DFT results

Formula, Case, Functional, Remark, "Core-level C 1s binding energy (from the vacuum level of the adsorbate-free surface, calibrated to one measured line) [eV]"
clean β-Si3N4(10-10) slab, "C atom (bonded to 2 H, C and O) of intact adsorbed EtOH, 0.76 nm⁻² coverage", HSE06 ΔSCF on r²SCAN+rVV10 geometries, "its lab check passed, but had no case like this; a bond of the surface opens; less sure, as electrons probably drifted into a level that the hole pulls down", 294.10